| compound | symmetry | case | method | remark | highest optical phonon frequency at Γ [cm-1] | measured |
|---|---|---|---|---|---|---|
| L11 PtPd | - | - | DFT (r2SCAN) | without LO-TO splitting | 212 | - |
| Sr<sub>2</sub>LuPO<sub>6</sub> | Fm-3m, cubic | starting from the Fm-3m structure | DFT (PBEsol) | without LO-TO splitting | 834 | - |
| NiPbO<sub>3</sub> | R-3, rhombohedral | - | DFT (PBEsol) | without LO-TO splitting | 660 | - |
| BeZnPbTe<sub>3</sub> | Cc, monoclinic | using the BeZnCdTe<sub>3</sub> cell parameters | hybrid DFT (HSE06) | without LO-TO splitting | 496 | - |
| rutile SnO<sub>2</sub> | P4<sub>2</sub>/mnm, tetragonal | +0.8% strain applied along the [110] axis | DFT (r2SCAN) | without LO-TO splitting | 756 | unstrained SnO2 (rutile, P42/mnm): highest zone-centre phonon = 777 cm⁻¹ (single crystal, B2g mode) |
| NiIn<sub>2</sub> | I4/mcm, tetragonal | - | hybrid DFT (HSE06) | without LO-TO splitting | 200 | - |
| ordered Zr<sub>2</sub>Ge<sub>0.5</sub>Si<sub>0.5</sub> | I422, tetragonal | -3% biaxial strain parallel to (100) | DFT (r2SCAN) | without LO-TO splitting | 342 | - |
| In3Ni2 | Immm | - | hybrid DFT (HSE06) | without LO-TO splitting | 223 | - |